Computed values

Q: What does HSE06 give for PbScF7 (P-1, triclinic)?
A: The computed E_g is 4.8 eV.

Q: What does r2SCAN give for Mo4As3 (C2/m)?
A: The computed E_g is 0.0 eV.

Task: estimate the r2SCAN result for Sc2CrMoN4 (P1, triclinic).
Answer: computed E_g 0.7 eV

Task: estimate the HSE06 result for Cu2Ta3NbO11 (C2/c, monoclinic).
Answer: computed E_g 2.2 eV

Q: What does HSE06 give for cubic Cr3B7O13Br?
A: The computed E_g is 4.4 eV.

Q: What does r2SCAN+rVV10 give for NbVO4F2 (P63/mmc, hexagonal)?
A: The computed E_g is 2.5 eV.

Task: estimate the HSEsol result for MgCd2ZnTe4 (I-4, tetragonal).
Answer: computed E_g 2.1 eV

Q: What does r2SCAN+rVV10 give for LaAgMgSe3 (Pnma)?
A: The computed E_g is 0.9 eV.

Q: What does r2SCAN+U give for Mo2O5 (C2/c, monoclinic)?
A: The computed E_g is 1.3 eV.

Task: estimate the r2SCAN result for Cu2ZrGeO6 (P1, triclinic).
Answer: computed E_g 0.7 eV

Q: What does r2SCAN+rVV10 give for MgIn2As2 (R-3m, rhombohedral)?
A: The computed E_g is 0.0 eV.

Task: estimate the HSE06 result for AgZn2InSe3S (P1, triclinic).
Answer: computed E_g 1.6 eV

Task: estimate the r2SCAN+rVV10 result for LiZnIn3Bi4 (P-43m).
Answer: computed E_g 0.0 eV

Q: What does r2SCAN+rVV10 give for Mg10MnBi6Te2 (P3m1, trigonal)?
A: The computed E_g is 0.7 eV.

Q: What does r2SCAN+D4 give for β′-As2Te3 (P21/m)?
A: The computed E_g is 0.5 eV.
In the lab, As2Te3 (monoclinic, C2/m) shows a band gap of 1.0 eV (0 K).

Q: What does r2SCAN+rVV10 give for CdTe (Pm-3n, cubic)?
A: The computed E_g is 1.1 eV.
Experimentally, CdTe (cubic, F-43m) has a band gap of 1.45 eV.